Sc5GaS4 (space group I4/m), (310) surface by DFT-r2SCAN => adsorption energy of whole NH3 in r2SCAN -0.93 eV
(110) orthorhombic Na2Sr5Ca4Sn3O4 surface (space group Cmmm, no. 65) by DFT-r2SCAN => adsorption energy of whole NH3 in r2SCAN -0.87 eV
Mn2Si (space group C2/m), (001) surface by DFT-r2SCAN => adsorption energy of whole NH3 in r2SCAN -1.19 eV
monoclinic rubidium titanium vanadium sulfide (RbTiVS4) (space group Cm, no. 8), (010) surface by DFT-r2SCAN => adsorption energy of whole NH3 in r2SCAN -1.01 eV
cubic hafnium zirconium carbide (HfZr3C4) (space group Pm-3m, no. 221), (100) surface by DFT-r2SCAN => adsorption energy of whole NH3 in r2SCAN -0.84 eV
(112) tetragonal Sr-Au-Al compound SrAu2Al2 surface (space group P4/nmm, no. 129) by DFT-r2SCAN => adsorption energy of whole NH3 in r2SCAN -0.82 eV
monoclinic neodymium tantalum nitride (Nd3TaN4) (space group C2/c, no. 15), (221) surface by DFT-r2SCAN => adsorption energy of whole NH3 in r2SCAN -0.73 eV
orthorhombic calcium cobalt silicide (CaCoSi2) (space group Cmcm, no. 63), (010) surface by DFT-r2SCAN => adsorption energy of whole NH3 in r2SCAN -0.82 eV
(10-110) rhombohedral LaZr4C2N3 surface (space group R-3m, no. 166) by DFT-r2SCAN => adsorption energy of whole NH3 in r2SCAN -0.80 eV
(001) tetragonal La5NSe4 surface (space group I4/m, no. 87) by DFT-r2SCAN => adsorption energy of whole NH3 in r2SCAN -0.74 eV
Sr2Ca4PbSiO2 (space group I4/mmm), (100) surface by DFT-r2SCAN => adsorption energy of whole NH3 in r2SCAN -0.78 eV
(010) orthorhombic Sc5AsSe4 surface (space group Immm, no. 71) by DFT-r2SCAN => adsorption energy of whole NH3 in r2SCAN -0.99 eV
(31-2) monoclinic Sc4SeS4 surface (space group C2/m, no. 12) by DFT-r2SCAN => adsorption energy of whole NH3 in r2SCAN -1.09 eV
(110) cubic Ba-Cd-In compound Ba2CdIn surface (space group Fm-3m, no. 225) by DFT-r2SCAN => adsorption energy of whole NH3 in r2SCAN -0.60 eV
(101) tetragonal Sc-Cu-Al compound ScCu14Al surface (space group P4/mmm, no. 123) by DFT-r2SCAN => adsorption energy of whole NH3 in r2SCAN -1.27 eV
(111) tetragonal SrThCu2Ge2N2 surface (space group P4mm, no. 99) by DFT-r2SCAN => adsorption energy of whole NH3 in r2SCAN -1.03 eV
SrCa3Zr16C12N8 (space group R-3m), (0001) surface by DFT-r2SCAN => adsorption energy of whole NH3 in r2SCAN -0.93 eV
orthorhombic calcium silver germanide (CaAgGe) (space group Pnma, no. 62), (100) surface by DFT-r2SCAN => adsorption energy of whole NH3 in r2SCAN -0.96 eV
orthorhombic calcium silver nitride (Ca2AgN) (space group Cmcm, no. 63), (001) surface by DFT-r2SCAN => adsorption energy of whole NH3 in r2SCAN -0.74 eV
(001) tetragonal La5CTe4 surface (space group I4/m, no. 87) by DFT-r2SCAN => adsorption energy of whole NH3 in r2SCAN -0.85 eV
(010) CrB-type CaSi surface by DFT-r2SCAN => adsorption energy of whole NH3 in r2SCAN -0.70 eV
(100) orthorhombic Be2Al3As3Te2 surface (space group Imm2, no. 44) by DFT-r2SCAN => adsorption energy of whole NH3 in r2SCAN -1.64 eV
Sr5ZnSn2N2 (space group P4/mmm), (001) surface by DFT-r2SCAN => adsorption energy of whole NH3 in r2SCAN -0.62 eV
(011) orthorhombic Yb-Ni-Zn-Sn compound Yb2NiZnSn2 surface (space group Pmc21, no. 26) by DFT-r2SCAN => adsorption energy of whole NH3 in r2SCAN -0.98 eV